Simulation summary

According to MACE-MPA-0 (machine-learned potential), a neutral Bi-on-Ga antisite in BiGaSnTe (R3m) (28-atom cell, from the pure elements) (remark: doubtful: it includes the strain energy of another functional's geometry) has a formation energy of 1.0 eV.